First-principles data

compound & symmetry & system & functional & remark & result \\
\hline
tetragonal gallium aluminum antimonide GaAl$_2$Sb$_3$ & I$\bar{4}$m2 & uniaxial [001] strain of -0.5% & PBEsol & without LO-TO splitting & highest Γ-point phonon frequency 334 cm-1 \\
trigonal Au-Cu-Sn compound AuCuSn$_2$ & P$\bar{3}$m1 & uniaxial [1$\bar{1}$00] strain of -3% & PBE & doubtful & energy difference ΔE with respect to the unstrained lattice 2.263 meV atom⁻¹ \\